Q: What does ωB97M-V/SMD//B3LYP-D4 give for Si-N bond scission by aqueous NH3 in Si(NHSiH3)2F-NHSiH3 (a model cluster for Si3N4) (1 M etchant, 3 more waters treated explicitly, associative channel) (remark: this method missed its lab check; ωB97M-V's Si-N barriers are far below those from measured etch rates)?
A: The gas-phase electronic part of the Gibbs energy barrier at 25 °C is -11.6 kJ/mol, the continuum solvation part of the Gibbs energy barrier at 25 °C is 9.5 kJ/mol, the zero-point part of the Gibbs energy barrier at 25 °C is 15.6 kJ/mol, the thermal enthalpy part of the Gibbs energy barrier at 25 °C is -4.2 kJ/mol and the entropic (-TΔS) part of the Gibbs energy barrier at 25 °C is 65.3 kJ/mol.

Task: estimate the ωB97M-V/SMD//B3LYP-D4 result for In-Sb bond breaking by H2O in the water-solvated InCl2(H2O)-SbH2 cluster model of InSb (microsolvated by 3 additional waters, hydrolysis in pure water) (remark: this method missed its lab check; the metal has fewer neighbors than in many solids, so may react far more easily than its film; the metal may hold too few waters; ωB97M-V's barriers on metals are below measured ones).
Answer: gas-phase electronic part of the Gibbs energy barrier at 25 °C 68.9 kJ/mol, continuum solvation part of the Gibbs energy barrier at 25 °C 14.2 kJ/mol, zero-point part of the Gibbs energy barrier at 25 °C -7.4 kJ/mol, thermal enthalpy part of the Gibbs energy barrier at 25 °C -2.0 kJ/mol and entropic (-TΔS) part of the Gibbs energy barrier at 25 °C 49.5 kJ/mol

Task: estimate the ωB97M-V/SMD//B3LYP-D4 result for the aqueous cleavage of the Si-O bond of SiF3-OPO(OH)2 (a cluster model of phosphosilicate glass) by water (3 further explicit waters, in pure water, associative path) (remark: this method missed its lab check).
Answer: gas-phase electronic part of the Gibbs energy barrier at 25 °C -52.7 kJ/mol, continuum solvation part of the Gibbs energy barrier at 25 °C 71.4 kJ/mol, zero-point part of the Gibbs energy barrier at 25 °C -4.3 kJ/mol, thermal enthalpy part of the Gibbs energy barrier at 25 °C -0.6 kJ/mol and entropic (-TΔS) part of the Gibbs energy barrier at 25 °C 2.1 kJ/mol

Q: What does ωB97M-V/SMD//B3LYP-D4 give for the aqueous cleavage of the Si-Si bond of SiH3-SiH3 (a cluster model of silicon) by water (helped by F⁻) (3 further explicit waters, etchant at 1 mol/L, direct path with no adduct) (remark: this method missed its lab check; rough, as its top isn't a saddle)?
A: The gas-phase electronic part of the Gibbs energy barrier at 25 °C is 80.9 kJ/mol, the continuum solvation part of the Gibbs energy barrier at 25 °C is -12.6 kJ/mol, the zero-point part of the Gibbs energy barrier at 25 °C is -5.6 kJ/mol, the thermal enthalpy part of the Gibbs energy barrier at 25 °C is 4.3 kJ/mol and the entropic (-TΔS) part of the Gibbs energy barrier at 25 °C is 35.3 kJ/mol.